crystal & case & method & remark & result \\
\hline
an O vacancy with added N near the interface of amorphous HfO2 on amorphous InGa3Zn2O8 & 1.4 Å into the amorphous InGa3Zn2O8 from interface 1 & HSE & one site in one model; a metastable level; the glass itself may hold the carrier; the defect moves or rebonds away from this site; a nearby site is lower; a lower state of another sort isn't counted; includes a wider rearrangement of the stack; an unsure charge correction; this method missed its lab check & transition level above valence band of amorphous InGa3Zn2O8 (+3/+2) 2.78 eV \\
interstitial O near the interface of amorphous Al2O3 on amorphous InGa3Zn2O8 & 0.2 Å into the amorphous Al2O3 from interface 1, bonded to 1 Ga + 1 O at charge +1, bonded to 2 Ga + 1 Zn at charge -2 & HSE & one site in one model; its depth differs with its charge; this method missed its lab check & transition level above valence band of amorphous InGa3Zn2O8 (0/-2) 2.22 eV; transition level below conduction band of amorphous InGa3Zn2O8 (0/-2) 0.64 eV; transition level above valence band of amorphous Al2O3 (0/-2) 1.96 eV; transition level below conduction band of amorphous Al2O3 (0/-2) 3.48 eV \\